SevenNet-l3i5 (machine-learned potential) predicts that Co2As (#139) has a formation energy from the elements of -0.07 eV/atom. As measured, Co2As (phase not stated) has a formation enthalpy of -13.5 kcal/mol (298 K). revTPSS gives Mg2BeZn2Te5 (#119) (remark: doubtful: it includes the strain energy of another functional's geometry) a formation energy from the elements of -0.55 eV/atom. MS-PBEl predicts that Ca2ScTaO6 (#225) has a formation energy from the elements of -3.05 eV/atom. PET-OMat-S (machine-learned potential) gives Na3BrI2 (#8) (Cm site ordering, fraction of unlike pairs = 50%) a formation energy from the elements of -1.43 eV/atom.